SiO2 on Si3N4, N atom (bonded to 3 Si at 1.71 to 2.06 Å; 3.2 Å from the defect's centre; 3.2 Å into the amorphous Si3N4 from the interface) at an O vacancy (charge -1; spin moment 1 μB; 0.3 Å into the amorphous Si3N4 from the interface) in a stack by PBEsol ΔSCF on HSE06 geometries (remark: atoms' shifts narrowly missed their lab check; one small model of the interface; the carrier is trapped on other atoms nearby) => initial-state contribution to the N 1s core-level shift relative to the same atom without the defect -1.32 eV, final-state contribution to the N 1s core-level shift relative to the same atom without the defect -0.08 eV
BF3 on clean AlN(10-10), coverage 1.08 per nm², reacted: split into BF2 (on Al and N) and F (on Al), 1 B-F bond opened by HSE06-D3//r²SCAN+rVV10 (remark: not checked against measurements; other products may be lower) => adsorption energy with surface reaction, referenced to the gas-phase molecule (exothermic negative) -3.48 eV
neutral Ti–O bond hydrolysis in TiF3–OTi(OH)3 (TiO2 cluster model) in water, neat H₂O, hydrolytic route, 3 added explicit H₂O by PBE0-D3(BJ)/SMD//B3LYP-D4 (remark: this method missed its lab check; includes the metal's uptake of water; the metal may hold too few waters; forms with a further bridge, which can be much lower, were left out) => Gibbs free energy of association of the separated reactants into the reactant complex at 25 °C -28.5 kJ/mol, Gibbs free energy of activation for Ti–O bond cleavage at 25 °C relative to the separated reactants 17.7 kJ/mol, relative free energy of the product complex (PC) at 25 °C, with the sum of the isolated reactants set to zero -1.4 kJ/mol
reaction AlH3(N(CH3)3)* → AlH2(N(CH3)3)* + H* on Al-terminated Al3Ta(110) precovered with 7.2 Br per nm², cell cross-section 1.4 nm^2 by harmonic transition-state theory on optB88-vdW//rev-vdW-DF2 (remark: the same calculation in rev-vdW-DF2 missed its lab check on clean surfaces' barriers; the surface itself rearranges; the layer has a lower arrangement that the search missed; may include a further rebuilding of the surface; may be too fast, as any rise to the separated fragments isn't counted) => log10 of the rate constant of the forward reaction in s⁻¹ at 200 °C 0.8, log10 of the rate constant of the forward reaction in s⁻¹ at 300 °C 2.6, log10 of the rate constant of the forward reaction in s⁻¹ at 400 °C 3.8